First-principles data

[HSE06] bixbyite yttrium(III) oxide, vanadium-for-Y substitution, charge -1, spin 3/2, on the Y site with 6 O at a mean 2.28 Å, about S6 symmetry, nucleus: O with 3 Y at 2.22 to 2.28 Å and 1 V at 2.27 Å, 2.27 Å from the atom with the most spin, mean of 6 alike: net p spin on the atom (in its PAW sphere) = 0.003 electrons
[harmonic transition-state theory on rev-vdW-DF2] surface reaction Al(CH3)2Cl(ads) + RuF5(ads) → Al(CH3)2ClF(ads) + RuF4(ads) on Al/Ru-terminated RuAl(110) (remark: this method missed its lab check on barriers; the path may rise further; only an estimate, as no saddle converged; further bonds break past the saddle): log10 of the forward rate constant in s⁻¹ (200 °C, per site at unit coverages) = 9.1, log10 of the forward rate constant in s⁻¹ (300 °C, per site at unit coverages) = 9.6, log10 of the forward rate constant in s⁻¹ (400 °C, per site at unit coverages) = 9.9
[r2SCAN] hexagonal silicon carbide (SiC) (P6_3mc, no. 186), substitutional Ga on the Si site at a pure-edge threading dislocation (b = a), 4H polytype, b = 1/3⟨11-20⟩, line direction [0001], slip plane (1-100), lowest-energy core found, defect spacing 10.1 Å along the line (remark: this method missed its lab check in Si; may not be converged with the cell's size; a better reconstructed core would probably bind less): binding energy to the dislocation (positive if they attract, charge -1) = 1.43 eV, binding energy to the dislocation (positive if they attract, charge 0) = 2.37 eV
[r2SCAN+rVV10] hydroxylated monoclinic ZrO2(001), with 7.5 bridging OH per nm², band of the O-H stretch of OH bonded to two Zr (4 modes per cell) at the reacting site before the step O-H* + HfCl4 → O-HfCl3* + HCl, 1.1 nm² cell (remark: such values missed their lab check in r2SCAN+rVV10): harmonic wavenumber (intensity-weighted mean) = 3812 cm-1, anharmonic wavenumber (Morse estimate) = 3626 cm-1, harmonic wavenumber with D in place of H = 2774 cm-1
[r2SCAN] a-InGaZnO (In:Ga:Zn = 2:3:1), O atom (bonded to 2 Ga and 1 Zn; to 3 Ga without the defect; 3.20 Å from the defect) at an O vacancy with one H 3.9 Å away (charge -1; as H on metal; the missing O was bonded to 1 In, 2 Ga and 1 Zn; the metals nearest to the vacant site are Zn at 1.5 Å, Ga at 1.8 Å, Ga at 2.1 Å, Zn at 2.6 Å and In at 3.6 Å) (remark: not checked against measurements; a learned potential made the glass; metals trap two of the electrons, and in HSE06 such forms are almost never as stable as charge +1; without the cell's charged background, about 0.2 eV higher per unit of positive charge; with the core hole its sign may differ): initial-state O 1s binding-energy shift (relative to its element's mean in the defect-free film) = -0.62 eV, initial-state O 1s binding-energy shift (relative to the same atom without the defect) = -0.58 eV
[r2SCAN on r2SCAN+rVV10 geometries] bare Co(0001), O atom (in CO; bonded to C) of the adsorbed product of the step Mo(CO)6 → Mo(CO)5* + CO*, coverage 1.19 per nm² (remark: the product may have lower forms): Bader charge of O (ground state) = -1.08 e, Bader charge of O (with the core hole, counting its charge) = -0.72 e, adsorbate's gain of Bader electrons with the core hole (which overstates the charge transfer) = 0.97
[harmonic transition-state theory on rev-vdW-DF2] reaction Al(CH3CH(CH2)CH3)2(N(CH3)2)* → Al(CH3CH(CH2)CH3)2* + N(CH3)2* on Al-terminated D023-ZrAl3(110) (remark: this method missed its lab check on barriers): log10 of the forward rate constant in s⁻¹ (200 °C) = 7.8, log10 of the forward rate constant in s⁻¹ (300 °C) = 8.7, log10 of the forward rate constant in s⁻¹ (400 °C) = 9.4, log10 of the backward rate constant in s⁻¹ (300 °C, per site at unit coverages) = 4.9, log10 of the reaction probability per collision from the gas (300 °C) = 0.0
[collision-limit rate theory on ωB97M-V//ωB97X-D3(BJ)] gas-phase ligand exchange CuI + Al(N(CH3)2)3 → Cu(N(CH3)2) + Al(N(CH3)2)2I (remark: not checked against measurements; no saddle was found, and the real rate may be far lower; the pair may be trapped as a complex): log10 of an upper bound on the rate constant in cm³ molecule⁻¹ s⁻¹ (100 °C, high-pressure limit) = -25.4, log10 of an upper bound on the rate constant in cm³ molecule⁻¹ s⁻¹ (200 °C, high-pressure limit) = -21.7, log10 of an upper bound on the rate constant in cm³ molecule⁻¹ s⁻¹ (300 °C, high-pressure limit) = -19.2, log10 of an upper bound on the rate constant in cm³ molecule⁻¹ s⁻¹ (400 °C, high-pressure limit) = -17.4
[r2SCAN] V_O–2H complex near the SiO2/GaN(1-100) interface, 0.7 Å from interface 1 on the amorphous SiO2 side (remark: one site in one model; a metastable level in HSE06; includes a wider rearrangement of the stack; the same calculation in HSE06 missed its lab check): transition level above valence band of GaN (+2/+1) = 2.30 eV
[HSE06 ΔSCF on r2SCAN geometries] monoclinic hafnium dioxide, interstitial Co atom, charge -1, atom: Hf with 7 O at 2.04 to 2.35 Å and 1 Co at 2.57 Å, 2.6 Å from the defect (remark: such values missed their lab check, which had only other elements; the frozen core may make Hf's shifts 10 to 20% too large): core-level Hf 4f binding-energy shift (relative to the perfect crystal) = -1.18 eV
[HSE06 on r2SCAN geometries] a-InGaZnO (In:Ga:Zn = 4:1:1), O atom (bonded to 3 In; 3.68 Å from the defect) at interstitial H (charge +1; as a hydroxyl; nearest metals Zn at 2.4 Å, Zn at 2.5 Å, In at 2.6 Å, Ga at 2.6 Å and Ga at 2.8 Å) (remark: such values missed their lab check; a learned potential made the glass): quadrupole coupling C_Q of ¹⁷O = 6.29 MHz
[PBE0-D3(BJ)/SMD//B3LYP-D4] the aqueous cleavage of the Si-N bond of Si(NH2)3-NH2 (a cluster model of silicon nitride) by water, 6 further explicit waters, in pure water, associative path (remark: this method missed its lab check; the change with temperature is unreliable; ωB97M-V's Si-N barriers are far below those from measured etch rates): log10 of the Eyring rate per bond in s⁻¹ (80 °C, in pure water) = 2.3, log10 of the Eyring rate per bond in s⁻¹ (160 °C, in pure water) = 2.7
[PBEsol ΔSCF on r2SCAN+rVV10 geometries] hydroxylated anatase TiO2(001) surface (4.7 terminal OH/nm²), O atom (in HO2; bonded to H and O, and to Ti of the surface; donating an H bond to O) of the adsorbed product of the step OH* + H2O2 → OOH* + H2O, 0.78 nm⁻² coverage (remark: not checked against measurements; the real surface's full reconstruction is left out; the product may have lower forms; less sure, as electrons probably drifted into a level that the hole pulls down): core-level O 1s binding-energy shift (relative to O bonded to H and O in gaseous H2O2) = -1.75 eV
[transition-state theory on r2SCAN on r2SCAN+rVV10 geometries] non-crystalline SnO2, one H2O molecule (remark: not checked against measurements; a learned potential made the glass; for the intact gas, which may also react with the glass; may be too low, as a cell with no path isn't counted; uncertain by an order of magnitude or more; a real film may be far more permeable; in some cells the barrier is only a lower bound for its path): log10 of the permeability in mol/(m s Pa) (dilute gas, 200 °C, median from one cell) = -46.8, log10 of the permeability in mol/(m s Pa) (dilute gas, 400 °C, median from one cell) = -37.8
[HISS] beta-silicon nitride (P6_3/m, no. 176), interstitial Ta atom, overall spin moment 2 μB when the defect charge is +3, 3 μB when it is +2 (remark: such values missed their lab check): emission width at 0 K (electron capture at charge +3) = 0.53 eV
[LAK on r2SCAN geometries] amorphous Ga-Zn oxide (Ga:Zn = 1:1), O atom (bonded to 1 Ga and 2 Zn; 2.75 Å from the defect) at an O vacancy (charge 0; the missing O was bonded to 2 Ga and 1 Zn; nearest metals Ga at 1.2 Å, Ga at 1.7 Å, Zn at 2.7 Å, Ga at 3.1 Å and Zn at 3.3 Å) (remark: such values missed their lab check; a learned potential made the glass; the sign means little, as η is near 1): quadrupole coupling C_Q of ¹⁷O = -3.28 MHz
[HSE06] interstitial H near the Al2O3/GaAs(001) interface, the GaAs being As-terminated, 7.3 Å into the GaAs from interface 2, the lower As-terminated (001) face of GaAs against Al2O3, bonded to 1 As + 1 Ga at charge +1, bonded to 1 Ga at charge -1 (remark: one site in one model; its depth differs with its charge): net spin moment (charge state -1) = 0.00 μB, length of the H atom's shortest bond, to Ga (charge state -1) = 1.670 Å, intrinsic atomic orbital (IAO) charge of the H atom (charge state -1) = -0.19 e
[harmonic transition-state theory on RPBE//rev-vdW-DF2] dissociation of adsorbed HCOOH into adsorbed CHOH and O on Rh(211) with 1.7 preadsorbed Cp ligands per nm², A = 1.78 nm² (remark: the barrier may be too high, as the path starts above the reactants' lowest state; the search may have missed a lower arrangement of the layer; any barrier to entering the layer is left out): log10 of the reaction probability per collision from the gas (300 °C, if the layer doesn't block it) = -15.7
[rev-vdW-DF2] bilayer of H-WSeTe (Se-W-Te from the bottom) on H-WSeTe (Te-W-Se from the bottom) sliding from AbA BcB to AbA CaC stacking, site order: bottom to top, uppercase = anion (remark: the same calculation in r2SCAN+rVV10 missed its lab check; sensitive to the choice of valence shells): width of a shear domain wall (Frenkel-Kontorova model) = 3.77 nm
[r2SCAN] amorphous oxide of In and Zn in the atomic ratio 1:1, O atom (bonded to 2 In and 2 Zn; 3.08 Å from the defect) at an O vacancy (charge +2; the missing O was bonded to 3 In and 1 Zn; nearest metals In at 2.0 Å, Zn at 2.2 Å, In at 2.4 Å, In at 2.5 Å and In at 3.5 Å) (remark: not checked against measurements; a learned potential made the glass; without the cell's charged background, about 0.2 eV higher per unit of positive charge; with the core hole its sign may differ): initial-state O 1s binding-energy shift (relative to its element's mean in the defect-free film) = 0.16 eV, initial-state O 1s binding-energy shift (relative to the same atom without the defect) = 0.07 eV
[r2SCAN on HSE06 geometries] aluminum nitride (AlN), Mg-for-Al substitution neighboring a Mg-for-Al substitution, charge +1, spin 3/2, about C1 symmetry, nucleus: Mg with 4 N at 1.97 to 2.12 Å, part of the defect, 2.09 Å from the atom with the most spin (remark: the isotropic part lacks core polarization): isotropic ²⁵Mg hyperfine coupling a = 4.62 MHz, axial ²⁵Mg hyperfine coupling b (A∥ = a + 2b) = 0.68 MHz
[r2SCAN] Mo-doped MgZnO2 (Pmc2₁), 6.25% Mo_Mg, 1.3×10²¹ cm⁻³, ordered alloy, periodic array of neutral dopants, at the undoped r2SCAN lattice, site symmetry 1, no spin-orbit coupling (remark: the same calculation in HSE06 missed its lab check; another form is close in energy, and other methods may prefer it): optical effective mass along a (undoped host with as many electrons in rigid bands) = 0.496 m_e, optical effective mass along b (undoped host with as many electrons in rigid bands) = 0.516 m_e, optical effective mass along c (undoped host with as many electrons in rigid bands) = 0.505 m_e
[HSE06 on r2SCAN geometries] Zn2SnO4 (P4122) with 25% of the Sn sites occupied by Si (3.1×10²¹ cm⁻³), neutral dopants in a periodic supercell, undoped r2SCAN lattice parameters, without SOC (remark: not checked against measurements): shift on doping of the lowest level into which the valence band edge splits = 0.024 eV, spectral weight of the lowest level into which the valence band edge splits = 33 %, shift on doping of the second-lowest level into which the valence band edge splits = 0.102 eV, spectral weight of the second-lowest level into which the valence band edge splits = 39 %, shift on doping of the third-lowest level into which the valence band edge splits = 0.332 eV, spectral weight of the third-lowest level into which the valence band edge splits = 18 %
[PBEsol] rock-salt tantalum monocarbide, V_Ta-mediated In_Ta diffusion, path: the lowest for long-range travel (remark: a rival form or path lies close; not checked against measurements): migration barrier at a hydrostatic volume change of -1.5% = 5.627 eV, migration barrier at a hydrostatic volume change of +1.5% = 5.176 eV, migration barrier at -2% biaxial strain in the (001) plane in the most favourable orientation = 5.620 eV, migration barrier at +2% biaxial strain in the (001) plane in the most favourable orientation = 4.618 eV, migration barrier at -1% strain under uniaxial stress along [100] in the most favourable orientation = 5.370 eV, migration barrier at +1% strain under uniaxial stress along [100] in the most favourable orientation = 5.225 eV